DFT results

Crystal	System	Method	Remark	Thermochemical threshold energy at 0 K [eV]
gas-phase dissociative electron attachment e⁻ + Mo(SiMe3)F5 → Mo(SiMe3)F4⁻ + F	-	r²SCAN-D4//ωB97X-D3(BJ)	not checked against measurements; the neutral has a lower form	1.29
gas-phase dissociative electron attachment e⁻ + iPrCpH → C5H5⁻ (SMILES [C]1=CC=CC1) + iPr	parent molecule: 1-isopropylcyclopentadiene	ωB97M-V//ωB97X-D3(BJ)	not checked against measurements	3.20
gas-phase dissociative ionization e⁻ + SiCl3(NMe2) → SiCl3⁺ + NMe2 + 2 e⁻	-	PBE0-D3(BJ)//ωB97X-D3(BJ)	not checked against measurements	11.89
gas-phase dissociative electron attachment e⁻ + RhCp(CO)(OH2) → RhCp(CO)⁻ + H2O	-	ωB97M-V//ωB97X-D3(BJ)	not checked against measurements	-0.71